spin-polarized r2SCAN+rVV10 on geometries relaxed without spin run on polar Pca2_1 ZrO2(001) slab between the W faces of two WN(0001) electrodes shorted together, MFM stack with abrupt interfaces, single-domain FE of 8 cation layers, NiAs-type WN strained to the FE lattice, P counted from nonpolar cubic fluorite (remark: the same calculation in r2SCAN+rVV10 missed its lab check; the electrode is strained by up to 6.8%; includes any change in the interface's bonding) finished: n-type Schottky barrier for P away from the electrode relative to P toward it = 0.06 eV
PBEsol with a finer k-mesh on r2SCAN+rVV10 geometries run on (001)-oriented polar orthorhombic Hf0.5Zr0.5O2 (space group Pca2_1) between short-circuited (110)-oriented molybdenum electrodes, 8 cation planes thick, ordered alloy, bcc Mo strained to fit the film, abrupt single-domain model, polarization counted from cubic fluorite, with 1/2 O added for each outermost cation at its top interface, at the bottom electrode (remark: the same calculation in r2SCAN+rVV10 missed its lab check; includes any change in the interface's bonding) finished: n-type Schottky barrier for P away from the electrode relative to P toward it = 0.19 eV
r2SCAN+rVV10 run on polar Pca2_1 HfO2(111) slab between the N faces of two MoN(0001) electrodes shorted together, MFM stack with abrupt interfaces, single-domain FE of 6 cation layers, NiAs-type MoN strained to the FE lattice, P counted from nonpolar cubic fluorite (remark: this method missed its lab check; the electrode is strained by up to 5.9%; an electrode reconstructed; includes any change in the interface's bonding) finished: n-type Schottky barrier for P away from the electrode relative to P toward it = 0.25 eV, ferroelectric modulation of the electron barrier height after scaling to a thick film (polarisation away from minus towards the electrode) = 0.29 eV, λ_eff = 0.040 Å
r2SCAN+rVV10 run on (001)-oriented polar orthorhombic Hf0.5Zr0.5O2 (space group Pca2_1) between short-circuited (110)-oriented tungsten electrodes, film: ordered alloy of 8 cation planes, biaxial strain: +2%, electrodes: bcc W strained to the film, interfaces: abrupt, single domain, P reference: cubic fluorite (remark: this method missed its lab check; includes any change in the interface's bonding) finished: n-type Schottky barrier for P away from the electrode relative to P toward it = -0.35 eV, ferroelectric modulation of the electron barrier height after scaling to a thick film (polarisation away from minus towards the electrode) = -0.30 eV, λ_eff = -0.028 Å
spin-polarized r2SCAN+rVV10 on geometries relaxed without spin run on tetragonal KNbO3(001) film (space group P4mm) between two short-circuited IrO2-terminated SrIrO3(001) electrodes, 17-cation-layer film, KO termination, SrIrO3 (cubic perovskite) strained to the film lattice, abrupt monodomain model (remark: the same calculation in r2SCAN+rVV10 missed its lab check; sensitive to spin; includes any change in the interface's bonding) finished: n-type Schottky barrier for P away from the electrode relative to P toward it = 0.94 eV
PBEsol on r2SCAN+rVV10 geometries run on a shorted capacitor of wurtzite GaN (0001) between Ir(111) electrodes, 8 cation planes thick, fcc Ir strained to fit the film, abrupt single-domain model (remark: the same calculation in r2SCAN+rVV10 missed its lab check; includes any change in the interface's bonding) finished: n-type Schottky barrier for P away from the electrode relative to P toward it = -0.53 eV
TASK on r2SCAN+rVV10 geometries run on (111)-oriented polar orthorhombic Hf0.5Zr0.5O2 (space group Pca2_1) between short-circuited (0001)-oriented ruthenium electrodes, 6 cation planes thick, ordered alloy, hcp Ru strained to fit the film, abrupt single-domain model, polarization counted from cubic fluorite, with 1/4 O added for each outermost cation at its top interface, at the top electrode (remark: the same calculation in r2SCAN+rVV10 missed its lab check; includes any change in the interface's bonding) finished: n-type Schottky barrier for P away from the electrode relative to P toward it = -0.08 eV
LDA on r2SCAN+rVV10 geometries run on short-circuited Rh(111)/ZrO2(111)/Rh(111) capacitor with the film in the ferroelectric Pca2_1 phase, film: 6 cation layers, single domain, electrodes: FCC Rh strained to film, interfaces: abrupt, polarization reference: cubic fluorite (remark: the same calculation in r2SCAN+rVV10 missed its lab check; includes any change in the interface's bonding) finished: n-type Schottky barrier for P away from the electrode relative to P toward it = -0.10 eV
PBEsol on r2SCAN+rVV10 geometries run on short-circuited Pt(001)/PbTiO3(001)/Pt(001) capacitor with a tetragonal P4mm film, 9 cation planes thick, ending in PbO, fcc Pt strained to fit the film, abrupt single-domain model (remark: the same calculation in r2SCAN+rVV10 missed its lab check; the film is so thin that its interfaces distort its middle; includes any change in the interface's bonding) finished: n-type Schottky barrier for P away from the electrode relative to P toward it = 0.24 eV
RPBE on r2SCAN+rVV10 geometries run on a shorted capacitor of polar (Pca21) HfO2 (001) between V(110) electrodes, 8 cation planes thick, bcc V strained to fit the film, abrupt single-domain model, polarization counted from cubic fluorite (remark: the same calculation in r2SCAN+rVV10 missed its lab check; includes any change in the interface's bonding) finished: n-type Schottky barrier for P away from the electrode relative to P toward it = 0.31 eV
LDA on r2SCAN+rVV10 geometries run on a shorted capacitor of polar (Pca21) ZrO2 (001) between RhAl(110) electrodes, 8 cation planes thick, CsCl-type RhAl strained to fit the film, abrupt single-domain model, polarization counted from cubic fluorite (remark: the same calculation in r2SCAN+rVV10 missed its lab check; includes any change in the interface's bonding) finished: n-type Schottky barrier for P away from the electrode relative to P toward it = -0.20 eV
PBEsol on r2SCAN+rVV10 geometries run on FE BaTiO3 (tetragonal, P4mm, (001) orientation) between the Ru-terminated faces of two RuAl(001) electrodes shorted together, 17 cation layers, BaO-terminated, CsCl-type RuAl strained to match the film, abrupt interfaces, single domain (remark: the same calculation in r2SCAN+rVV10 missed its lab check; the electrode is strained by up to 5.9%; carriers spilled into the film in r2SCAN+rVV10, so barriers and fields reflect a pinned band edge, not the interface; includes any change in the interface's bonding) finished: n-type Schottky barrier for P away from the electrode relative to P toward it = 0.18 eV
TASK on r2SCAN+rVV10 geometries run on a shorted capacitor of polar (Pca21) HfO2 (001) between Ti-ended TiN(111) electrodes, 8 cation planes thick, rock-salt TiN strained to fit the film, abrupt single-domain model, polarization counted from cubic fluorite (remark: the same calculation in r2SCAN+rVV10 missed its lab check; includes any change in the interface's bonding) finished: n-type Schottky barrier for P away from the electrode relative to P toward it = 0.02 eV
PBEsol on r2SCAN+rVV10 geometries run on short-circuited TiN(110)/wurtzite AlN(0001)/TiN(110) capacitor, 8 cation layers thick, rock-salt TiN strained to match the film, abrupt interfaces, single domain (remark: the same calculation in r2SCAN+rVV10 missed its lab check; the electrode is strained by up to 6.0%; includes any change in the interface's bonding) finished: n-type Schottky barrier for P away from the electrode relative to P toward it = 1.38 eV
PBEsol on r2SCAN+rVV10 geometries run on tetragonal BaTiO3(001) film (space group P4mm) between two short-circuited RuO2-terminated SrRuO3(001) electrodes, monodomain ferroelectric of 17 cation planes with BaO terminations, biaxially strained by -3%, cubic-perovskite-type SrRuO3 epitaxially strained to it, atomically sharp interfaces (remark: the same calculation in r2SCAN+rVV10 missed its lab check; sensitive to the k-mesh; sensitive to spin; carriers spilled into the film in r2SCAN+rVV10, so barriers and fields reflect a pinned band edge, not the interface; includes any change in the interface's bonding) finished: n-type Schottky barrier for P away from the electrode relative to P toward it = 1.24 eV
PBEsol on r2SCAN+rVV10 geometries run on a shorted capacitor of polar (Pca21) ZrO2 (111) between N-ended MoN(0001) electrodes, 6 cation planes thick, NiAs-type MoN strained to fit the film, abrupt single-domain model, polarization counted from cubic fluorite (remark: the same calculation in r2SCAN+rVV10 missed its lab check; an electrode reconstructed; includes any change in the interface's bonding) finished: n-type Schottky barrier for P away from the electrode relative to P toward it = 0.25 eV
RPBE on r2SCAN+rVV10 geometries run on a shorted capacitor of wurtzite GaN (0001) between RuAl(110) electrodes, 8 cation planes thick, CsCl-type RuAl strained to fit the film, abrupt single-domain model (remark: the same calculation in r2SCAN+rVV10 missed its lab check; the electrode is strained by up to 7.6%; includes any change in the interface's bonding) finished: n-type Schottky barrier for P away from the electrode relative to P toward it = -0.38 eV
RPBE on r2SCAN+rVV10 geometries run on RuAl/Al0.67Sc0.33N/RuAl stack in short circuit ((0001)-oriented wurtzite film, Ru-terminated (001) electrodes), 8 cation layers thick, ordered alloy with zigzag minority-cation chains, CsCl-type RuAl strained to match the film, abrupt interfaces, single domain (remark: the same calculation in r2SCAN+rVV10 missed its lab check; the electrode is strained by up to 5.5%; includes any change in the interface's bonding) finished: n-type Schottky barrier for P away from the electrode relative to P toward it = 0.58 eV
RPBE on r2SCAN+rVV10 geometries run on polar Pca2_1 Hf0.5Zr0.5O2(001) slab between the Ta faces of two TaC(111) electrodes shorted together, thickness: 8 cation planes, alloy: ordered, electrodes: TaC (B1) strained to the film, model: abrupt single-domain, P reference: cubic fluorite (remark: the same calculation in r2SCAN+rVV10 missed its lab check; includes any change in the interface's bonding) finished: n-type Schottky barrier for P away from the electrode relative to P toward it = -0.56 eV
r2SCAN+rVV10 run on tetragonal PbTiO3(001) film (space group P4mm) between two short-circuited SrO-terminated SrRuO3(001) electrodes, 17 cation planes thick, ending in TiO2, cubic perovskite SrRuO3 strained to fit the film, abrupt single-domain model, with Sn in place of all the outermost cations at its top interface, at the top electrode (remark: this method missed its lab check; sensitive to spin; a band edge is near the Fermi level in r2SCAN+rVV10, so carriers may spill into the film; carriers spilled into the film in r2SCAN+rVV10, so barriers and fields reflect a pinned band edge, not the interface; includes any change in the interface's bonding) finished: n-type Schottky barrier for P away from the electrode relative to P toward it = 1.22 eV, ferroelectric modulation of the electron barrier height after scaling to a thick film (polarisation away from minus towards the electrode) = 2.52 eV, λ_eff = 0.122 Å
TASK on r2SCAN+rVV10 geometries run on short-circuited Ag(001)/PbZr0.5Ti0.5O3(001)/Ag(001) capacitor with a tetragonal P4mm film, 17 cation planes thick, ending in PbO, ordered alloy, fcc Ag strained to fit the film, single domain (remark: the same calculation in r2SCAN+rVV10 missed its lab check; an interface reacted; includes any change in the interface's bonding) finished: n-type Schottky barrier for P away from the electrode relative to P toward it = 0.37 eV
LDA on r2SCAN+rVV10 geometries run on a shorted capacitor of wurtzite Al0.67Sc0.33N (0001) between Ti-ended TiN(111) electrodes, 8 cation planes thick, ordered alloy with zigzag chains of the rarer cation, at -1% biaxial strain, rock-salt TiN strained to fit the film, abrupt single-domain model (remark: the same calculation in r2SCAN+rVV10 missed its lab check; the electrode is strained by up to 6.5%; includes any change in the interface's bonding) finished: n-type Schottky barrier for P away from the electrode relative to P toward it = -0.98 eV
TASK on r2SCAN+rVV10 geometries run on parallel-plate capacitor of wurtzite-type Al0.67Sc0.33N(0001) with both Al(111) plates grounded, 8 cation layers, ordered zigzag chains of the minority cation, mismatch taken up by straining the fcc Al, abrupt interfaces, no domain walls (remark: the same calculation in r2SCAN+rVV10 missed its lab check; an electrode reconstructed; includes any change in the interface's bonding) finished: n-type Schottky barrier for P away from the electrode relative to P toward it = -0.20 eV
spin-polarized r2SCAN+rVV10 on geometries relaxed without spin run on polar Pca2_1 Hf0.5Zr0.5O2(001) slab between the Mo faces of two MoN(0001) electrodes shorted together, single-domain ordered-alloy film of 8 cation layers, abrupt interfaces, NiAs-type MoN coherently strained to the film, cubic fluorite as the polarization reference (remark: the same calculation in r2SCAN+rVV10 missed its lab check; the electrode is strained by up to 8.1%; includes any change in the interface's bonding) finished: n-type Schottky barrier for P away from the electrode relative to P toward it = -0.67 eV